Computed values

BiSAt [P21/m, No. 11], uniaxial strain ∥ [100]: +3% by BEEF-vdW => volume per atom 41.4 Å³/atom